{"formula": "gas-phase reaction Si(nPr)4 → SiH(nPr)3 + propene", "xc": "transition-state theory on r2SCAN-D4//PBE0-D3(BJ)", "remark": "not checked against measurements", "log10 of the first-order rate coefficient at the high-pressure limit, in s⁻¹, at 200 °C": -23.1, "log10 of the first-order rate coefficient at the high-pressure limit, in s⁻¹, at 300 °C": -16.7, "log10 of the first-order rate coefficient at the high-pressure limit, in s⁻¹, at 400 °C": -12.1}
{"formula": "gas-phase reaction SiH3(NEtMe) → SiH4 + MeN=CHMe", "xc": "transition-state theory on CCSD(T)//PBE0-D3(BJ)", "remark": "not checked against measurements", "log10 of the first-order rate coefficient at the high-pressure limit, in s⁻¹, at 200 °C": -20.9, "log10 of the first-order rate coefficient at the high-pressure limit, in s⁻¹, at 300 °C": -14.9, "log10 of the first-order rate coefficient at the high-pressure limit, in s⁻¹, at 400 °C": -10.7}